We ran DD-RSH-CAM on interstitial Ru in ZnTe in F-43m (remark: a lower state may be missing; spin-orbit coupling matters here, and is left out; less sure for a partly filled d or f shell; a charge may not be stable; this method missed its lab check) and found that its transition level above valence band (+2/+1) is 0.15 eV, its transition level below conduction band (+2/+1) is 2.65 eV, its transition level above valence band (0/-2) is 2.72 eV and its transition level below conduction band (0/-2) is 0.09 eV.

We ran HISS on the Y_Si defect in zincblende Si0.5Ge0.5 (an ordered alloy, net spin 0 μB at charge +1 and 1 μB at charge 0) (remark: this method missed its lab check) and found that its transition level above valence band (+1/0) is 0.13 eV and its transition level below conduction band (+1/0) is 1.22 eV.